With r2SCAN+rVV10, we obtain for monoclinic Sc<sub>2</sub>SiTe<sub>5</sub> (P2/m) a formation energy of -0.91 eV per atom. Calculations on trigonal WSeF<sub>2</sub> (P31m) with r2SCAN+U+rVV10 yield a formation energy of -1.71 eV per atom.